DFT results

Compound & Case & Theory & Remark & NQCC C_Q for ²H [MHz] & EFG asymmetry parameter η \\
\hline
amorphous InGaZnO_x (In/Ga/Zn molar ratio 2/2/1) & H atom (of a hydroxyl; nearest O at 0.972 and 2.03 Å; its O has Ga at 1.88 Å (which has 4 O), In at 2.13 Å (5 O)) at interstitial H (charge -1; as a hydroxyl; nearest metals Ga at 2.3 Å, In at 2.7 Å, Ga at 2.9 Å, In at 2.9 Å and Ga at 2.9 Å) & LAK on r²SCAN geometries & such values missed their lab check, which had only other elements; a learned potential made the glass; metals trap two of the electrons, and in HSE06 such forms are almost never as stable as charge +1 & 0.277 & 0.09 \\
amorphous In-Zn-O with In:Zn = 1:1 & H atom (neighbours Zn at 1.76 Å (which has 3 O), In at 1.97 Å (5 O); nearest O at 2.72 and 2.75 Å) at an O vacancy holding one H (charge +1; as H on metal; the missing O was bonded to 1 In and 3 Zn; nearest metals Zn at 1.7 Å, In at 2.2 Å, Zn at 2.4 Å, Zn at 2.5 Å and In at 3.3 Å) & LAK on r²SCAN geometries & such values missed their lab check, which had only other elements; a learned potential made the glass & 0.055 & 0.17 \\
a-InGaZnO₄ at a low density of 5.24 g/cm³ & H atom (neighbours In at 1.83 Å (which has 5 O), Zn at 2.01 Å (4 O); nearest O at 2.55 and 2.61 Å) at interstitial H (charge -1; as H on metal; nearest metals In at 1.8 Å, Zn at 2.0 Å, Zn at 2.4 Å, Zn at 2.5 Å and In at 3.2 Å) & r²SCAN & such values missed their lab check, which had only other elements; a learned potential made the glass; usually not the lowest form at this charge & 0.037 & 0.50 \\
amorphous In-Zn-O with In:Zn = 1:2 & H atom (neighbours Zn at 1.78 Å (which has 3 O), In at 1.86 Å (3 O); nearest O at 2.53 and 2.60 Å) at an O vacancy holding two H (charge 0; as two H on metals; the missing O was bonded to 4 In; nearest metals In at 2.3 Å, In at 2.6 Å, In at 2.6 Å, In at 2.8 Å and Zn at 3.0 Å) & r²SCAN & such values missed their lab check, which had only other elements; a learned potential made the glass & 0.043 & 0.76 \\